Calculated properties

hexagonal NbWIr6 in P-6m2
functional: r²SCAN
color coordinate L*: 81
CIELAB a* (+ red, − green): 0.00
CIE 1976 b* coordinate: -3
colour coordinate C* (CIELAB): 3

orthorhombic Sr2GaAsTe5 in Cmc2_1
functional: r²SCAN+rVV10
zz component of the Ga electric-field-gradient tensor in its principal axis system: -2.28 ×10²¹ V/m²
EFG asymmetry parameter η at the Ga site: 0.87
Ga quadrupolar coupling magnitude: 9.42 MHz
highest-frequency Ga NQR line: 5.26 MHz
zz component of the As electric-field-gradient tensor in its principal axis system: -6.11 ×10²¹ V/m²
EFG asymmetry parameter η at the As site: 0.33

orthorhombic ZrTaPd4 in Cmmm
functional: r²SCAN
color coordinate L*: 72
CIELAB a* (+ red, − green): -2
CIE 1976 b* coordinate: -3
colour coordinate C* (CIELAB): 4

orthorhombic Cs2TlUCl6 in Pmmn
functional: r²SCAN+U
U atomic magnetic moment μ(U): 2.70 μ_B